First-principles data

[r2SCAN] aluminum antimonide (F-43m), Sb on Al's site at the Al core of the 90° Shockley partial, Burgers vector 1/6⟨112⟩, line along ⟨110⟩, glide plane (111), core structure: glide set, with the double-period reconstruction, one defect per 17.5 Å of line (remark: this method missed its lab check in Si; includes the potential of a charged line, which depends on the cell): segregation energy to the dislocation for charge state +1, sign chosen so that positive means attraction = 1.37 eV, segregation energy to the dislocation for charge state +2, sign chosen so that positive means attraction = 1.73 eV